Computed values

DFT-LDA run on Na2Ba6BiSbO12 (R-3) finished: heat of formation = -2.52 eV atom⁻¹
GGA-PBE run on ordered Zn0.5Cd0.5Co2O4 (F-43m) finished: heat of formation = -1.13 eV atom⁻¹
DFT-LDA run on ordered Mg0.25Zn0.75O (Pm) (remark: doubtful: it includes the strain energy of another functional's geometry) finished: heat of formation = -2.00 eV atom⁻¹
WC run on ordered Sn0.5Ge0.5Te0.5Se0.5 (P1) (remark: doubtful: it includes the strain energy of another functional's geometry) finished: heat of formation = -0.21 eV atom⁻¹
MS2 run on ordered Sn0.2Ge0.8S0.2Te0.8 (R3m) (remark: doubtful: it includes the strain energy of another functional's geometry) finished: heat of formation = -0.11 eV atom⁻¹
PET-OMAD-S+D3(BJ) (machine-learned potential) run on ordered InTe0.5Se0.5 (R3m) finished: heat of formation = -0.30 eV atom⁻¹
GGA-PBEsol run on ordered Zr0.5Hf0.5N (R-3m) finished: heat of formation = -1.97 eV atom⁻¹
GGA-PBEsol run on PtRh2Ni3Al6 (Pmm2) finished: heat of formation = -0.84 eV atom⁻¹
MACE-MPA-0 (machine-learned potential) run on ordered HgS0.25Se0.75 (Cm) finished: heat of formation = -0.19 eV atom⁻¹
PET-OMAD-S (machine-learned potential) run on VTiCN (P4/mmm) finished: heat of formation = -1.13 eV atom⁻¹
PBE+D4 run on Al3P2As (Imm2) finished: heat of formation = -0.55 eV atom⁻¹
GGA-PBE run on DyBi2O4I (P4/mmm) finished: heat of formation = -1.90 eV atom⁻¹
rev-vdW-DF2 run on B8N7Sb (Fmm2) finished: heat of formation = -0.41 eV atom⁻¹
r²SCAN run on MgSc2HfO6 (P-3m1) finished: heat of formation = -3.43 eV atom⁻¹
GGA-PBEsol run on PdNiGaAl (P4mm) finished: heat of formation = -0.64 eV atom⁻¹
MACE-MPA-0 (machine-learned potential) run on Ga5N2P3 (Imm2) finished: heat of formation = -0.30 eV atom⁻¹